[r²SCAN] Mo [Im-3m], Cu-H pair (Cu on Mo's site and interstitial H), 108-site supercell, 3.60 Å apart, sharing 1 host neighbour, H beside 4 Mo: d_min(H-Mo) = 1.83 Å